Computed values

When K2 Nb5 O15 Y1 in Cmmm is calculated with r²SCAN (remark: has imaginary modes), the ε_∞ is 5.41, the index of refraction is 2.33, the optical anisotropy Δn is 0.153, the sub-bandgap reflectance is 0.159, the α_e is 43.8 Å³ per formula unit and the maximum polar LO phonon wavenumber is 923 cm⁻¹.
When Pd1 Se3 Si1 in C2/m is calculated with HSE06, the ε_∞ is 7.38, the index of refraction is 2.72, the optical anisotropy Δn is 0.824, the sub-bandgap reflectance is 0.213 and the α_e is 19.4 Å³ per formula unit.
We ran HSE06 on B1 Ca2 H1 N2 in Pnma and found that its ε_∞ is 3.75, its index of refraction is 1.94, its optical anisotropy Δn is 0.160, its sub-bandgap reflectance is 0.102 and its α_e is 9.50 Å³ per formula unit.
We ran HSE06 on Ag2 Al2 S1 Te3 in C2 and found that its ε_∞ is 6.74, its index of refraction is 2.60, its optical anisotropy Δn is 0.060, its sub-bandgap reflectance is 0.197 and its α_e is 34.6 Å³ per formula unit.
When Nb3 S6 Y1 in P6₃/mcm is calculated with r²SCAN, the ε_∞ is 11.9, the ε_ionic is 2.73, the index of refraction is 3.46, the optical anisotropy Δn is 0.973, the sub-bandgap reflectance is 0.304 and the α_e is 37.9 Å³ per formula unit.
When Ba1 C2 N4 Zn1 in Pbca is calculated with HSE06, the ε_∞ is 3.29, the index of refraction is 1.81, the optical anisotropy Δn is 0.161, the sub-bandgap reflectance is 0.084 and the α_e is 12.6 Å³ per formula unit.
We ran HSE06 on BaGa2TeO6 in C2/c and found that its ε_∞ is 3.40, its index of refraction is 1.84, its optical anisotropy Δn is 0.125, its sub-bandgap reflectance is 0.088 and its α_e is 16.6 Å³ per formula unit.
We ran HSE06 on AlVO4 in P-1 and found that its ε_∞ is 3.45, its index of refraction is 1.86, its optical anisotropy Δn is 0.019, its sub-bandgap reflectance is 0.090 and its α_e is 7.59 Å³ per formula unit.
We ran r2SCAN and r2SCAN+rVV10 on Cl3 Rb1 Sr1 in Pnma and found that its ε_∞ is 2.46, its ε_ionic is 4.07, its index of refraction is 1.57, its optical anisotropy Δn is 0.007, its sub-bandgap reflectance is 0.049 and its α_e is 12.7 Å³ per formula unit.
When VIrSn in F-43m is calculated with r²SCAN, the ε_∞ is 27.5, the ε_ionic is 16.5, the index of refraction is 5.25, the optical anisotropy Δn is 0.000, the sub-bandgap reflectance is 0.462 and the α_e is 11.9 Å³ per formula unit.
We ran r²SCAN on double perovskite Ba₂InSbO₆ and found that its ε_∞ is 4.26, its ε_ionic is 13.9, its index of refraction is 2.07, its optical anisotropy Δn is 0.000, its sub-bandgap reflectance is 0.121 and its α_e is 17.7 Å³ per formula unit.
We ran r²SCAN on Bi2GeO5 in Pnma and found that its ε_∞ is 4.77, its ε_ionic is 34.2, its index of refraction is 2.18, its optical anisotropy Δn is 0.193, its sub-bandgap reflectance is 0.138 and its α_e is 16.0 Å³ per formula unit.